DFT results

β-Si3N4(0001) with 6.0 NH2 and 6.0 NH per nm², C atom (in C6H18N3Zr; bonded to 3 H and N; one of 6 alike) of the adsorbed product of the step N-H* + Zr(NMe2)4 → N-Zr(NMe2)3* + HNMe2, coverage 0.67 per nm² / r2SCAN+rVV10 (remark: the product may have lower forms) / smallest bonded C–H distance: 1.09 Å / longest C–H bond: 1.10 Å / r(C-N): 1.45 Å / Δz above the uppermost heavy atom of the adsorbate-free surface: 3.2 Å
adsorbate-free Ir(111), C atom (in C2H6NSi; bonded to 3 H and N; one of 2 alike) of reacted SiH3(NMe2) (split into C2H6NSi (on Ir) and 3 × H (on Ir)), coverage 0.98 per nm² / r2SCAN+rVV10 (remark: other products may be lower) / smallest bonded C–H distance: 1.09 Å / longest C–H bond: 1.10 Å / r(C-N): 1.45 Å / Δz above the uppermost heavy atom of the adsorbate-free surface: 4.2 Å